DFT results

DFT (r2SCAN) run on Ti2AlN MAX phase, shear strain of +3.38% between the [0001] and [11-20] directions finished: mean nearest-neighbor separation = 2.239 Å, smallest first-neighbour distance of nitrogen = 2.059 Å, distance from nitrogen to the furthest atom in its first coordination sphere = 2.094 Å
hybrid DFT (HSE06) run on scheelite-type CaMoO4 in I41/a, ε_biax = +1% in the (110) plane, all other strains zero finished: mean nearest-neighbor separation = 1.883 Å, smallest first-neighbour distance of oxygen = 1.763 Å, distance from oxygen to the furthest atom in its first coordination sphere = 1.764 Å
DFT (r2SCAN) run on CaPdSn in P4/nmm, on the lattice of CaNiSn finished: mean nearest-neighbor separation = 2.814 Å, average of the 4 shortest interatomic distances from the Pd site = 2.677 Å
DFT (r2SCAN) run on Ga7P5Sb2 in R3m, using the In7P5Sb2 cell parameters finished: mean nearest-neighbor separation = 2.560 Å, average of the 4 shortest interatomic distances from the Ga site = 2.641 Å
DFT (r2SCAN) run on ZrGeO4 in I-4m2, on the lattice of ZrSnO4 finished: mean nearest-neighbor separation = 2.006 Å, average of the 6 shortest interatomic distances from the Ge site = 2.008 Å
DFT (r2SCAN) run on MgC2 in P6/mmm, using the MgB2 cell parameters finished: mean nearest-neighbor separation = 2.012 Å, average of the 3 shortest interatomic distances from the C site = 1.770 Å
DFT (r2SCAN) run on Si2GeSn in R3m, ε_biax = +2.4% in the (0001) plane, all other strains zero finished: mean nearest-neighbor separation = 2.482 Å, smallest first-neighbour distance of tin = 2.600 Å, distance from tin to the furthest atom in its first coordination sphere = 2.623 Å
DFT (r2SCAN) run on Si6GeCSn4 in C2, ε_biax = +2.4% in the (001) plane, all other strains zero finished: mean nearest-neighbor separation = 2.340 Å, smallest first-neighbour distance of tin = 2.320 Å, distance from tin to the furthest atom in its first coordination sphere = 2.655 Å
DFT (r2SCAN) run on TiMoSi in Fmmm, using the ZrMoSi cell parameters finished: mean nearest-neighbor separation = 2.632 Å, average of the 15 shortest interatomic distances from the Ti site = 3.038 Å
DFT (r2SCAN) run on Nb2BC in Amm2, using the V2BC cell parameters finished: mean nearest-neighbor separation = 1.952 Å, average of the 7 shortest interatomic distances from the Nb site = 2.220 Å
DFT-PBEsol run on Ca2CdBi2 in Cmc21, using the Sr2CdBi2 cell parameters finished: mean nearest-neighbor separation = 3.118 Å, average Ca-site bond length (first coordination sphere) = 3.616 Å
DFT (r2SCAN) run on ZnGeP2 in P-4m2, +3% biaxial strain in the (001) plane, other dimensions held finished: mean nearest-neighbor separation = 2.385 Å, smallest first-neighbour distance of phosphorus = 2.380 Å, distance from phosphorus to the furthest atom in its first coordination sphere = 2.402 Å
hybrid DFT (HSE06) run on GaAl3P3Sb in Cm, [010] axis strained by -3%, remaining dimensions unchanged finished: mean nearest-neighbor separation = 2.385 Å, smallest first-neighbour distance of aluminum = 2.345 Å, distance from aluminum to the furthest atom in its first coordination sphere = 2.580 Å
DFT (r2SCAN) run on CaS in P63/mmc, [11-20] axis strained by +1%, remaining dimensions unchanged finished: mean nearest-neighbor separation = 2.871 Å, smallest first-neighbour distance of sulfur = 2.871 Å, distance from sulfur to the furthest atom in its first coordination sphere = 2.879 Å
DFT (r2SCAN) run on Y6CoO12 in R-3, using the Sc6CoO12 cell parameters finished: mean nearest-neighbor separation = 1.973 Å, average of the 7 shortest interatomic distances from the Y site = 2.188 Å
DFT-PBEsol run on LaSc2In in P4/mmm, on the lattice of LaY2In finished: mean nearest-neighbor separation = 3.270 Å, average of the 13 shortest interatomic distances from the Sc site = 3.490 Å
DFT (r2SCAN) run on HfTiO4 in P2/c, using the HfZrO4 cell parameters finished: mean nearest-neighbor separation = 2.025 Å, average of the 6 shortest interatomic distances from the Ti site = 2.045 Å
r2SCAN+rVV10 run on Mo4S2Se5Te in P3m1, using the Ti4S2Se5Te cell parameters finished: mean nearest-neighbor separation = 2.549 Å, average of the 6 shortest interatomic distances from the Mo site = 2.569 Å
hybrid DFT (HSE06) run on Pb5S4Te in R-3m, ε_biax = +2% in the (11-20) plane, all other strains zero finished: mean nearest-neighbor separation = 3.041 Å, smallest first-neighbour distance of tellurium = 3.245 Å, distance from tellurium to the furthest atom in its first coordination sphere = 3.247 Å
DFT (r2SCAN) run on RhSn2 in Fm-3m, +2% biaxial strain in the (001) plane, other dimensions held finished: mean nearest-neighbor separation = 2.785 Å, smallest first-neighbour distance of tin = 2.785 Å, distance from tin to the furthest atom in its first coordination sphere = 2.785 Å
DFT (r2SCAN) run on CuAl5 in P2/m, using the AgAl5 cell parameters finished: mean nearest-neighbor separation = 2.783 Å, average of the 12 shortest interatomic distances from the Cu site = 2.814 Å
DFT (r2SCAN) run on TeO3 in R-3c, ε_biax = +2.4% in the (0001) plane, all other strains zero finished: mean nearest-neighbor separation = 1.923 Å, smallest first-neighbour distance of tellurium = 1.923 Å, distance from tellurium to the furthest atom in its first coordination sphere = 1.923 Å
r2SCAN+D3(BJ) run on P2Te5 in C2/m, using the As2Te5 cell parameters finished: mean nearest-neighbor separation = 2.627 Å, average of the 3 shortest interatomic distances from the P site = 2.581 Å
DFT (r2SCAN) run on Ga5C3N in P63mc, using the Al5C3N cell parameters finished: mean nearest-neighbor separation = 1.922 Å, average Ga-site bond length (first coordination sphere) = 1.959 Å